Computed values

Compound, Symmetry, Theory, Remark, Mixing energy relative to BaGa2 and BaGe2 in the P6/mmm structure [meV atom⁻¹]
BaGaGe, P-6m2, vdW-DF-C09, doubtful: it includes the strain energy of another functional's geometry, -63.30